DFT results

| compound | space group | theory | result |
|---|---|---|---|
| Sr5Cu2N4 | P4/ncc | r2SCAN meta-GGA | m$_{e}$* in the ab plane 0.60 m_e; m$_{e}$* along c 0.92 m_e |
| La2CoRuO8 | P-1 | r²SCAN+U | effective electron mass at 5° to the a* axis 0.67 m_e; effective electron mass at 10° to the [011] direction 3.1 m_e; effective mass of electrons (27° from the normal to the a–c plane) 3.8 m_e |
| monoclinic SnGe$_{2}$O$_{6}$ | C2/c, monoclinic | r2SCAN meta-GGA | effective electron mass at 8° to the a* axis 0.33 m_e; electron effective mass along the b axis 0.36 m_e; m$_{e}$* (8° from [001]) 0.38 m_e |
| monoclinic AgPO$_{3}$ | P2$_{1}$/c, monoclinic | r2SCAN meta-GGA | effective electron mass at 28° to the a* axis 0.50 m_e; electron effective mass along the b axis 0.53 m_e; effective electron mass at 6° to the [10$\bar{1}$] direction 0.69 m_e |
| tetragonal Ga$_{4}$SnSb$_{2}$Se | I$\bar{4}$2m, tetragonal | r²SCAN+rVV10 | m$_{e}$* in the ab plane 0.057 m_e; m$_{e}$* along c 0.047 m_e |
| Tl3NdAc2Te6 | C2/m | r²SCAN+rVV10 | electron effective mass in a direction tilted 3 degrees from the a axis 0.40 m_e; electron effective mass along the b axis 0.55 m_e; electron effective mass at 3° from the normal to the ab plane 1.4 m_e |
| orthorhombic MgCd$_{2}$S$_{3}$ | Imm2, orthorhombic | r2SCAN meta-GGA | effective electron mass in the a direction 0.22 m_e; electron effective mass along the b axis 0.23 m_e; m$_{e}$* along c 0.23 m_e |
| trigonal RbLiTeCl$_{6}$ | P312, trigonal | r²SCAN+rVV10 | m$_{e}$* in the ab plane 2.5 m_e; m$_{e}$* along c 1.7 m_e |